Au1 Ta5 W4 (P4/mmm) by DFT-r2SCAN → electrons per atom (filled shells, Ta 5d) 4.0, band centre from the Fermi level (filled shells, Ta 5d) -2.36 eV, electrons per atom (filled shells, W 5d) 5.0, band centre from the Fermi level (filled shells, W 5d) -2.19 eV, electrons per atom (filled shells, Au 5d) 9.4, band centre from the Fermi level (filled shells, Au 5d) -5.64 eV
La1 N1 O5 Ta2 (Pc) by DFT-r2SCAN → energy above hull 31 meV/atom, cohesive energy 7.36 eV/atom, density 8.37 g/cm³, formation energy with spin-orbit coupling -3.039 eV/atom
Y2InN (P63/mmc) by DFT-r2SCAN → resistivity times mean free path along worst axis 49.7 ×10⁻¹⁶ Ω m²
Ag1 Cu2 Sb1 Te4 (I-42m) by r2SCAN+rVV10 → electrons per atom (filled shells, Ag 4d) 9.9, band centre from the Fermi level (filled shells, Ag 4d) -4.37 eV, electrons per atom (filled shells, Cu 3d) 9.8, band centre from the Fermi level (filled shells, Cu 3d) -2.65 eV, electrons per atom (filled shells, Sb 5s) 1.7, band centre from the Fermi level (filled shells, Sb 5s) -10.48 eV
C9H9BrO3 (P21) by r2SCAN+rVV10 → mean Bader basin volume (C) 9.5 Å³, mean Bader basin volume (H) 6.0 Å³, mean Bader basin volume (O) 15.9 Å³, mean Bader basin volume (Br) 34.6 Å³
Se1 Te2 Zn3 (Cc) by r2SCAN+rVV10 → electrons per atom (filled shells, Zn 3d) 10, band centre from the valence band top (filled shells, Zn 3d) -6.83 eV, electrons per atom (filled shells, Te 5s) 1.9, band centre from the valence band top (filled shells, Te 5s) -11.12 eV, electrons per atom (filled shells, Te 5p) 5.1, band centre from the valence band top (filled shells, Te 5p) -2.37 eV
ordered Mg0.5Zn0.5TiO3 (R3) by r2SCAN + spin-orbit coupling → r2SCAN gap with the coupling 3.68 eV
Rh2 Ru1 Zn1 (P4/mmm), 99Ru nuclear gamma resonance (NGR) spectrum by DFT-r2SCAN → isomer shift against Ru metal (Ru) -0.03 mm/s, quadrupole coupling (Ru) -0.29 mm/s, field gradient Vzz (Ru) -3.77 ×10²¹ V/m², field gradient's asymmetry (Ru) 0.00